Computed values

bare Mo(110), ordered monolayer of the phosphonic acid C4H11O3P (R-PO(OH)2 → RPO3* + H2, R = butyl), 4.77 molecules per nm², 1 per cell by BEEF-vdW on rev-vdW-DF2 geometries (remark: not checked against measurements) → SAM formation energy per molecule vs the unfunctionalized surface and gas-phase precursor (negative if exothermic) -2.91 eV, substrate workfunction (WF) before SAM deposition 4.79 eV
amorphous In-Ga-Zn-O (In:Ga:Zn = 1:3:2), 22 non-hydroxyl O atoms (those within 4 Å of the defect) at an O vacancy holding two H (charge +2; as one H on metal and a hydroxyl; the missing O was bonded to 1 In, 1 Ga and 2 Zn; nearest metals Ga at 1.7 Å, Zn at 2.1 Å, Zn at 2.3 Å, In at 2.8 Å and Ga at 3.5 Å) by r2SCAN meta-GGA (remark: not checked against measurements; a learned potential made the glass; without the cell's charged background, about 0.2 eV higher per unit of positive charge) → mean initial-state O 1s core-level shift (CLS) in binding energy vs. the same atoms without the defect 0.18 eV
ZnMe2 adsorbed on bare Ge(100), with buckled dimers (p(2×2)), coverage 0.78 per nm², intact by rev-vdW-DF2//r²SCAN+rVV10 (remark: the same calculation in r2SCAN+rVV10 missed its lab check; at best metastable, as a reacted form is lower in r2SCAN+rVV10) → E$_{ads}$ (negative for stable adsorption) -0.52 eV
gaseous Ni(EtCp)2⁻, rearranged, anion of: bis(ethylcyclopentadienyl)nickel by ωB97M-V//ωB97X-D3(BJ) → 2S+1 (ground state) 2
amorphous indium zinc oxide with an atomic In:Zn ratio of 1:3, In atom (neighbours O at 2.12, 2.13, 2.21, 2.24 and 2.25 Å; nearest metal Zn at 2.90 Å; 4.15 Å from the defect) at an O vacancy (charge +1; the missing O was bonded to 1 In and 3 Zn; nearest metals Zn at 1.8 Å, Zn at 2.0 Å, Zn at 2.4 Å, In at 2.6 Å and Zn at 3.1 Å) by HSE06 on r²SCAN geometries (remark: not checked against measurements; a learned potential made the glass; it may ionize in a larger cell; this method's Ga and In couplings were 30 to 70% too small in two measured radicals; the isotropic part lacks core polarization; this form is never the stable one in HSE06) → Fermi contact term for ¹¹⁵In 80.8 MHz, ¹¹⁵In hyperfine interaction along the principal axis of weakest coupling 79.6 MHz, ¹¹⁵In hyperfine interaction along the principal axis of second-strongest coupling 79.7 MHz, ¹¹⁵In A-tensor principal value (largest by absolute value) 83.2 MHz
layered hexagonal Ga$_{0.75}$Sc$_{0.25}$N alloyed with B (8.33% of the cation sublattice), flat layers imposed, stress-free, one quasi-random Ga32Sc12B4N48 cell by r²SCAN+rVV10 → mean q$_B$(Ga) 1.67 e, mean q$_B$(B) 2.25 e, mean q$_B$(Sc) 1.90 e, mean q$_B$(N) -1.77 e
wet-etch step in which H$_3$PO$_4$ in water breaks the Ga-As bond of the GaAs cluster model Ga(OH)$_2$(H$_2$O)-AsH$_2$, 2 further explicit waters, etchant at 1 mol/L, a path on which the metal first binds the new group by r²SCAN-D4/SMD//B3LYP-D4 (remark: this method missed its lab check; in ωB97M-V/SMD it lies below a neighboring minimum, so is no barrier from that side; includes the metal's uptake of water; the metal may hold too few waters) → Gibbs free energy of TS3 (Ga-As bond cleavage) relative to the separated reactants at 25 °C -14.4 kJ mol⁻¹
reaction RuO(hfac)* → Ru(hfac)* + O* on Ru(0001), hfac: hexafluoroacetylacetonate by harmonic transition-state theory on RPBE//rev-vdW-DF2 → log₁₀ of the forward rate constant k$_f$ (s⁻¹) at 200 °C 7.4, log₁₀ of the forward rate constant k$_f$ (s⁻¹) at 300 °C 8.3, log₁₀ of the forward rate constant k$_f$ (s⁻¹) at 400 °C 9.0, log10(k$_{rev}$/s⁻¹) at 300 °C, per site at unit coverages 6.7
Rh_4 on clean β-Si$_3$N$_4$(0001), lowest form found, unreacted with the surface by DFT (PBEsol) (remark: the same calculation in r2SCAN+rVV10 missed its lab check; the surface is metastable, as it has a lower form) → binding energy per atom relative to isolated adatoms (positive = bound) 0.03 eV, E$_{form}$ per atom (vs. bulk metal) 0.77 eV, average energy per atom needed to remove all atoms of the cluster from the surface to vacuum as free atoms 5.91 eV, E$_{frag}$ (2 + 2 atoms, fragments adsorbed) -0.40 eV
a Si dangling bond (backed by three Si) near the interface of HfO2/SiO2 on Si(001), 0.6 Å into the Si from interface 4, the lower (001) face of Si against SiO2, total charge 0, reaction: Si• + H2O → Si-OH + H by HSE06 + transition-state theory with a kT/h prefactor (remark: one path at one site in one model; the released atom ends up bonded, not free; not checked against measurements) → order of magnitude, log10(k/s⁻¹), of the forward rate with zero-point vibrational energy correction at 125 °C 0.4, order of magnitude, log10(k/s⁻¹), of the forward rate with zero-point vibrational energy correction at 400 °C 5.8, log10 of the ZPE-corrected reverse rate constant in s⁻¹ at 125 °C 2.7, log10 of the ZPE-corrected reverse rate constant in s⁻¹ at 400 °C 7.1
3C-SiC (F$\bar{4}$3m), Fe interstitial, neutral, 2 unpaired electrons by PBEsol (partly with r²SCAN force constants) + T-matrix (remark: not checked against measurements; leaves out scattering by the defect's spin or reorientation; from a small supercell, whose images affect the defect strongly; the force constants are rough) → phonon-scattering resonance frequency f$_{res}$ 5.3 THz
low-density amorphous structure of InGaZnO$_4$ at 4.75 grams per cubic centimetre, Zn atom (bonded to 4 O; 3.58 Å from the defect) (the higher in coupling of 2 such) at interstitial H (charge -1; as H on metal; nearest metals Ga at 1.7 Å, In at 2.0 Å, In at 2.4 Å, In at 3.2 Å and Ga at 3.4 Å) by LAK on r²SCAN geometries (remark: such values missed their lab check; a learned potential made the glass; usually not the lowest form at this charge) → ⁶⁷Zn NQCC (C_Q) 23.8 MHz
β-Ga$_2$O$_3$ (C2/m), substitutional Co impurity at the Ga site, octahedral Ga site, neutral by r2SCAN meta-GGA → Co displacement from the ideal lattice site 0.09 Å
adsorbed WCl$_6$ on amorphous Al$_2$O$_3$ at an OH coverage of 7.2 groups per nm², coverage 0.90 per nm², intact by ωB97M-V//r²SCAN+rVV10 (remark: not checked against measurements; one small patch, and a learned potential made the glass; the surface is metastable, as it has a lower form; a bond of the surface opens) → E$_{ads}$ (negative for stable adsorption) -0.84 eV
one Al adatom on unsupported monolayer graphene bearing a divacancy in the 555-777 configuration by HSE06+rVV10 on r²SCAN+rVV10 geometries (remark: not checked against measurements) → cross-layer diffusion barrier starting at the landing site 4.29 eV
B substituting for one Co atom at a depth of 3.8 Å in Si-terminated CoSi$_2$(111) by rev-vdW-DF2 → perpendicular height of boron measured from the outermost atoms of the clean surface -3.77 Å, off-site displacement of B 0.01 Å, d$_{min}$(B–Si) 2.27 Å, Bader charge on B -1.34 e, largest host-lattice atomic displacement u$_{max}$ 0.08 Å
defect complex of an oxygen vacancy and an added nitrogen atom near the a-HfO$_2$/a-InGaZn$_4$O$_7$ heterointerface, 0.9 Å into the amorphous InGaZn4O7 from interface 2 by HSE06 hybrid DFT (remark: one site in one model; this method missed its lab check) → isotropic 14N hyperfine splitting constant of the atom bearing the most spin density, in the +2 charge state 40.9 MHz
amorphous indium gallium oxide with an atomic In:Ga ratio of 2:1, O atom (bonded to 2 In and 1 Ga; 3.64 Å from the defect) at an O vacancy holding two H (charge +2; as one H on metal and a hydroxyl; the missing O was bonded to 3 In and 1 Ga; nearest metals In at 2.1 Å, Ga at 2.1 Å, In at 2.4 Å, In at 2.6 Å and In at 3.3 Å) by r2SCAN meta-GGA (remark: not checked against measurements; a learned potential made the glass; without the cell's charged background, about 0.2 eV higher per unit of positive charge; with the core hole its sign may differ) → O 1s binding energy shift without final-state effects, relative to the O average in the defect-free film 0.14 eV, initial-state O 1s core-level binding energy shift relative to the same atom in the defect-free structure 0.12 eV
the reaction C2* → 2 C* on Ni/Si-terminated NiSi(111) by RPBE//rev-vdW-DF2 (remark: not checked against measurements; the surface itself rearranges) → ΔE of reaction with adsorbates at infinite separation 0.31 eV
molybdenite (MoS$_2$) (P6$_3$/mmc), substitutional I impurity at the S site by G0W0@r²SCAN + r²SCAN+rVV10 relaxation energies (remark: not converged with the cell's size; not checked against measurements) → donor level (0/+) above E$_v$ 1.00 eV
Lu-doped wurtzite AlN with Lu on 16.7% of cation sites, stress-free, one quasi-random Al40Lu8N48 cell, uniform polarization reversal through the layered hexagonal structure by r²SCAN+rVV10 (remark: this method missed its lab check; real films switch at far lower fields) → ideal coercive field from the steepest point of the switching energy profile, forward 25.2 MV/cm, theoretical intrinsic coercivity from the steepest slope of the polarization-reversal path, backward 25.0 MV/cm
diamond (C), substitutional O dopant, charge +2 by r²SCAN + T-matrix (remark: not checked against measurements) → phonon-scattering resonance frequency f$_{res}$ 8.1 THz
the gas-phase ion-pair formation e⁻ + Mn(iPr-amd) → Mn⁺ + iPr-amd⁻ + e⁻, iPr-amd: N,N'-diisopropylacetamidinato by PBE0-D3(BJ)//ωB97X-D3(BJ) (remark: not checked against measurements) → thermodynamic threshold energy at 0 K 8.27 eV
Ta (Im-3m), dissolved Mo by PBEsol on r²SCAN geometries (remark: the same calculation in r2SCAN missed its lab check on differences between solutes) → Q$_{vac}$ (equilibrium, from the most stable site) 4.50 eV
amorphous HfOF2, reaction Hf* + 4 F* + CH4(g) → Hf vacancy + HfF3(CH3)(g) + HF(g) at a top Hf atom (originally bonded to 6 F), 1.39 nm² cell by HSE06-D3(BJ)//r²SCAN+rVV10 (remark: r2SCAN+rVV10 missed its lab check on which materials etch; one site of one small amorphous model) → energy change of the overall reaction per etched atom 4.69 eV
amorphous Ga-Zn oxide (Ga:Zn = 1:5), Zn atom (neighbours O at 1.92, 1.97, 2.01 and 2.06 Å; nearest metal Zn at 2.76 Å; 4.6 Å from the defect) at an O vacancy (charge +1; the missing O was bonded to 1 Ga and 2 Zn; nearest metals Ga at 1.7 Å, Zn at 1.9 Å, Zn at 2.0 Å, Ga at 3.1 Å and Zn at 3.2 Å) by r2SCAN meta-GGA (remark: a learned potential made the glass; this form is never the stable one in HSE06) → s-orbital spin population in the atom's PAW sphere 0.002 electrons, α minus β p-electron population in the atom's PAW sphere 0.003 electrons, d-projected spin population within the atomic PAW sphere 0.003 electrons
the gas-phase dissociation SbHBr⁺ → SbBr⁺ + H by ωB97M-V//ωB97X-D3(BJ) (remark: not checked against measurements) → ΔE of dissociation at 0 K 2.38 eV
an O vacancy with added 2 H near the interface of amorphous SiO2 on amorphous InGaZnO4 (model 2), 3.2 Å into the amorphous InGaZnO4 from interface 1 by HSE06 hybrid DFT (remark: one site in one model; a nearby site is lower; a lower state of another sort isn't counted; a lower structure may be missing; the passivant doesn't stay bonded at the defect; the defect moves or rebonds away from this site; an unsure charge correction; its depth differs with its charge; not checked against measurements) → E$_b$ relative to 2 free H atoms (positive if bound), E$_F$ at the VBM of a-InGaZnO$_4$ 11.68 eV, energy required to remove 2 H as free atoms, with E$_F$ at the mid-gap of amorphous InGaZnO$_4$ 9.05 eV
Cl/InP(110) with 5.4 Cl atoms nm⁻² adsorbed on the originally clean surface, reaction 1/2 Cl2(g) → Cl(surface), 1.47 nm² cell by HSE06//r²SCAN+rVV10 (remark: r2SCAN+rVV10 missed its lab check on metals; a rebuilt layer, which a real surface needn't reach) → mean energy of reaction for building up this coverage from zero -1.73 eV, average ΔE of reaction over the coverage range from 4.1 per nm² to the present coverage -1.55 eV
Er(Hf) substitutional point defect at the 180° domain wall with (010) wall plane in FE orthorhombic Pca2_1 Hf$_{0.5}$Zr$_{0.5}$O$_2$, with the tetragonal pattern reversed and the polar layers in register, which is locally Pbca, cations ordered in planes that alternate along c, charge -1, defect at (0, 0, 0) of the non-polar parent's cell, one defect per 53 Å² of wall, wall moving with oxygen crossing the cation plane by r²SCAN on r²SCAN+rVV10 geometries (remark: not checked against measurements; uncorrected for its images' field, which can attract the wall) → barrier to the wall stepping through the defect in the more favorable direction 0.876 eV, activation energy of the single wall step that crosses the defect, taken in the harder direction 0.907 eV, overall barrier to wall passage through the defect, lower-barrier direction 0.876 eV, largest overall uphill energy for the domain wall to get past the defect, harder of the two directions 0.907 eV
AlN(0001) with 6.0 × 10¹⁴ HF/cm² adsorbed on an initial termination of 75% Al–NH$_2$ and 25% Al–NH$_3$, 1.00 nm² cell by r²SCAN+rVV10 (remark: the polar slab has an unscreened field) → mean net atomic charge (Bader) before modification, surface N that gains 1 added H neighbours -1.52 e, final-state mean Bader charge of surface nitrogen bonded to 1 added H -1.45 e
gas-phase reaction Al(C2H5)2Cp → AlH(C2H5)Cp + C2H4 by optB88-vdW//PBE0-D3(BJ) (remark: the same calculation in ωB97M-V missed its lab check) → ΔH_298K of reaction 108.5 kJ mol⁻¹